DFT results

Crystal  Space group  System  Theory  Result
In2SeS  P3m1  sheet, 4 layers  HSE06@PBE  calculated lowest direct bandgap 1.330 eV
HfZr2CN2  P3m1  -  PBEsol  C33 458.7 GPa; C44 197.7 GPa; Voigt-Reuss-Hill Poisson ratio ν_VRH 0.227
(111)-oriented CaCl2 surface  Fm-3m  film thickness 7.6 Å  r2SCAN  valence band maximum below the vacuum level 7.7 eV
Hf2GeSiO8  I-4  N_{O} defect (next to 1 Ge), N doping level: 12.5%  PBE  total spin magnetic moment of the cell 1 Bohr magnetons; largest local magnetic moment (spin contribution) 0.523 Bohr magnetons